Computed values

When a sheet of PtSe2 (+1.5% biaxial strain in its plane) is calculated with PBEsol+SOC, the conduction band minimum below the vacuum level is 4.41 eV.

We ran GGA-PBE on a nanosheet of WSeTe (remark: doubtful) and found that its conduction band minimum below the vacuum level is 3.92 eV.